Compound  Space group  Case  Theory  Result
Hf3IrAl3Si2  P-62m, #189  -  optB88-vdW  calculated bandgap energy 0.00 eV
Y6CSe5  C2/m  (010) surface, 5.9 Å film  DFT-HSE06  workfunction 2.67 eV
MoPtPdNi  P4mm, #99  neutral platinum-on-nickel antisite defect (Pt_Ni), 32-atom supercell  DFT-PBEsol  electronic DOS in a window of about ±0.4 eV centered on the Fermi energy 0.889 states/eV per atom
Mn3FeNi12  Cmmm, #65  -  DFT-HSE06  electronic DOS in a window of about ±0.4 eV centered on the Fermi energy 0.222 states/eV per atom; spin polarization near the Fermi level -10.60 %; maximum site-projected spin moment 3.892 μB